[r2SCAN meta-GGA] Mg3GaN in Pm-3m, (221) surface: γ_surf = 1.1 J/m^2
[r2SCAN+rVV10] olivine-type Ca2SnS4(121) surface: γ_surf = 0.7 J/m^2
[r2SCAN meta-GGA] tetragonal WRu5Si4(103) surface in P4/mmm, #123: γ_surf = 2.4 J/m^2
[r2SCAN meta-GGA] tetragonal V8Cr(211) surface in I4/mmm, #139: γ_surf = 2.7 J/m^2
[r2SCAN+D4] monoclinic P4O3S6(100) surface in P2_1/m, #11: γ_surf = 0.1 J/m^2
[r2SCAN meta-GGA] monoclinic Sb2(SO3)2(SO4) in C2/c, #15, (310) slab: γ_surf = 0.2 J/m^2
[r2SCAN+rVV10] Pb3SnTe4 in R-3m, (12-38) surface: γ_surf = 0.4 J/m^2
[DFT (PBEsol)] tetragonal YNiBC(111) surface in P4/nmm, #129, no spin: γ_surf = 1.7 J/m^2
[r2SCAN meta-GGA] orthorhombic Fe3B in Pnma, (210) surface: γ_surf = 2.9 J/m^2
[r2SCAN meta-GGA] tetragonal Pt2Si(101) surface in I4/mmm, #139: γ_surf = 1.4 J/m^2
[r2SCAN meta-GGA] monoclinic Ca2Si5N8(110) surface in Cc, #9: γ_surf = 1.9 J/m^2
[r2SCAN+rVV10] orthorhombic K2BiF5(011) surface in Pnma, #62: γ_surf = 0.4 J/m^2
[r2SCAN meta-GGA] monoclinic Cu2HgSiSeS3(11-1) surface in Cm, #8: γ_surf = 0.4 J/m^2
[r2SCAN meta-GGA] tetragonal CaLa2S4(100) surface in I-42d, #122: γ_surf = 0.7 J/m^2
[r2SCAN meta-GGA] Sr3Al3N5 in P-1, (-111) surface: γ_surf = 1.2 J/m^2
[r2SCAN meta-GGA] half-Heusler NbRuSb in F-43m, (210) surface: γ_surf = 2.2 J/m^2
[r2SCAN meta-GGA] rhombohedral Mn3FeSi4(2-1-13) surface in R3, #146: γ_surf = 2.0 J/m^2
[r2SCAN meta-GGA] trigonal SrZn2N2(20-21) surface in P-3m1, #164: γ_surf = 0.8 J/m^2
[r2SCAN meta-GGA] orthorhombic TaNiB2(210) surface in Pnma, #62, no spin: γ_surf = 2.8 J/m^2
[r2SCAN meta-GGA] Ag2B2TeSe3 in C2, (20-1) surface: γ_surf = 0.3 J/m^2
[r2SCAN meta-GGA] half-Heusler LiMgP in F-43m, (210) surface (remark: perhaps lowered by a distortion): γ_surf = 0.1 J/m^2
[r2SCAN+rVV10] orthorhombic Tl4SeI2(130) surface in Pbam, #55: γ_surf = 0.2 J/m^2
[r2SCAN+rVV10] rhombohedral Ba3Bi2O8(10-11) surface in R-3m, #166: γ_surf = 0.7 J/m^2
[r2SCAN meta-GGA] C38-type MnAlGe(110) surface: γ_surf = 1.3 J/m^2
[r2SCAN meta-GGA] cubic IrSi(211) surface in Pm-3m, #221 (remark: perhaps lowered by a distortion): γ_surf = 0.1 J/m^2
[r2SCAN meta-GGA] monoclinic CaAl2O4(101) surface in P2_1/m, #11: γ_surf = 1.2 J/m^2
[r2SCAN+rVV10] orthorhombic Al2VO5(001) surface in Cmcm, #63: γ_surf = 1.2 J/m^2
[r2SCAN+rVV10] Cd4TeSe3 in Pmm2, (122) surface: γ_surf = 0.4 J/m^2
[DFT (PBEsol)] orthorhombic HfZrC(011) surface in Imma, #74: γ_surf = 2.4 J/m^2
[r2SCAN meta-GGA] tetragonal BaIn6(201) surface in P4/nbm, #125: γ_surf = 0.5 J/m^2
[r2SCAN meta-GGA] orthorhombic Zr2Ru5Si3(130) surface in Cmc2_1, #36: γ_surf = 2.5 J/m^2
[r2SCAN+rVV10] pilsenite (Bi4Te3) in R-3m, #166, (10-14) slab: γ_surf = 0.5 J/m^2